Task: estimate the DFT-PBEsol result for Pca2₁ HfO₂ with 6.25% Y on cation sites, compensated by vacancies on 1.56% of O sites ((001) thin film, in-plane biaxial strain -1%, one Hf₃₀Y₂O₆₃ quasirandom supercell, homogeneous ferroelectric switching along the polar/spacer layer-exchange path) (remark: not checked against measurements).
Answer: polarisation switching barrier 63.5 meV per formula unit, energy of the switched state relative to the initial state, with the dopant sites unchanged 20.1 meV per formula unit and half of the polarisation reversal 2P_s along the c-axis 52.0 μC cm⁻²

Task: estimate the DFT-HSE06 result for the Li-Ti pair (Li_{Ga}–Ti_{Ga}) in monoclinic gallia (charge +1, spin 1, on the Ga site with 4 O at a mean 1.84 Å and the Ga site with 6 O at a mean 2.00 Å, about C1 symmetry, nucleus: Ti with 6 O at 1.75 to 2.21 Å, part of the defect, 4.55 Å from the atom with the most spin) (remark: transition-metal guests' couplings missed their lab check).
Answer: ⁴⁷Ti Fermi contact term a_iso 0.01 MHz and A_dip(⁴⁷Ti) (A∥ = A_iso + 2A_dip) -0.06 MHz

Q: What does LAK on r2SCAN geometries give for an O atom (bonded to 3 In and 1 Zn at 2.05 to 2.23 Å) in amorphous ternary oxide containing indium and zinc in a mole ratio of 1 to 3 (pristine structure from quench run 6) (remark: such values missed their lab check; a learned potential made the glass)?
A: The ¹⁷O NMR quadrupolar coupling parameter C_Q is 3.44 MHz.

Task: estimate the PBEsol on HSE06 geometries result for Be on Si's site in 3C-SiC (F-43m) (3C polytype, charge -1, spin 1/2, about C3v symmetry, nucleus: Si with 4 C at 1.86 to 1.90 Å, 1.86 Å from the atom with the most spin, mean of 3 alike) (remark: the isotropic part lacks core polarization).
Answer: ²⁹Si Fermi contact term 17.5 MHz and A_dip(²⁹Si) (A∥ = A_iso + 2A_dip) 0.22 MHz

Q: What does DFT-HSE06 give for the H interstitial near the SiO₂/4H-SiC(11-20) interface (0.1 Å into the amorphous SiO2 from interface 1, bonded to 1 C at charge +1, bonded to 2 Si at charge -1, Fermi level at the VBM of 4H-SiC, against H2 molecules) (remark: one site in one model; not checked against measurements)?
A: The ΔEf, charge state +1 is -0.34 eV and the ΔEf, charge state 0 is 1.67 eV.

Q: What does harmonic transition-state theory on r2SCAN+rVV10//rev-vdW-DF2 give for the reaction HCO* → CO* + H* on Ir(100) (remark: the same calculation in rev-vdW-DF2 missed its lab check on barriers; the saddle is mainly another motion than the bond's breaking)?
A: The log10 of the forward rate constant in s⁻¹ at 200 °C is 5.7, the log10 of the forward rate constant in s⁻¹ at 300 °C is 7.2, the log10 of the forward rate constant in s⁻¹ at 400 °C is 8.3 and the log10 of the reverse rate coefficient in s⁻¹ per surface site at 300 °C, for unit coverages of the reacting species is -3.5.

Q: What does rev-vdW-DF2 give for Al(CH3CH(CH2)CH3)Cp adsorbed on Al/Cu-terminated θ-CuAl2(101)?
A: The Bader net charge Q_ads is 0.25 e, the adsorption-induced work function change at a coverage of one adsorbate per 1.88 nm² is -0.41 eV and the largest harmonic frequency of the adsorbed species is 3134 1/cm.

Task: estimate the r2SCAN+rVV10 result for the Mn interstitial (Mnᵢ) in GeAsSe (Pnna).
Answer: Q_Bader(Mn), q = +2 1.15 e, Q_Bader(Mn), q = +1 1.02 e, Q_Bader(Mn), q = 0 1.11 e, Q_Bader(Mn), q = -1 1.01 e and Q_Bader(Mn), q = -3 1.00 e